We ran r2SCAN on a Si vacancy near the interface of a pseudomorphic Ge layer grown on Si(001) (4.8 Å into the Si from interface 1, at a site bonded to 4 Si, Fermi level at the VBM of Ge, against Si) (remark: one site in one model; not checked against measurements) and found that its formation energy (charge 0) is 3.93 eV, its formation energy (charge -1) is 3.57 eV and its formation energy (charge -2) is 3.31 eV.
When the reaction Ge-Ge + H2O → Ge-OH + H-Ge of one molecule with one Ge-Ge bond in non-crystalline GeSe (d(Ge–Ge) = 2.59 Å, bond selected for a low-lying TS and product, attacked Ge bonded to 2 Se + 1 Ge, leaving Ge bonded to 3 Se + 1 Ge, angles 107°, 116°, 122° to the bond) is calculated with PBE0-D3(BJ) on r2SCAN+rVV10 geometries (remark: a learned potential made the glass; the highest of 2 saddles), the theoretical gap of the cell at Γ (at the transition state) is 1.94 eV.
When Cu(100)-supported Mg4 cluster (most favorable adsorption geometry found, cluster unreacted with the surface) is calculated with RPBE (remark: the same calculation in r2SCAN+rVV10 missed its lab check), the binding energy per atom against isolated adatoms (positive if bound) is 0.11 eV, the energy per atom relative to the bulk metal is -0.12 eV, the binding energy per atom against free atoms (positive if bound) is 1.45 eV and the energy to split into adsorbed clusters of 2 and 2 atoms is 0.15 eV.
We ran r2SCAN+rVV10 on the reaction H2(g) + Cl* → H* + HCl(g) (exchange with a surface group; the molecule's H atom bonds to the surface group's Cl atom, and the rest of the molecule stays on the surface) at a surface Ga atom on otherwise clean GaP(110) (a neighbouring P bears H, 1.25 nm² cell) (remark: not checked against measurements; the saddle covers only part of the step) and found that its activation barrier (from the start of the path) is 0.89 eV, its transition-state energy (relative to the separated reactants) is 0.76 eV, its reverse barrier (from the adsorbed state) is 0.90 eV and its overall barrier (largest rise from any state to a later one, desorption included) is 1.24 eV.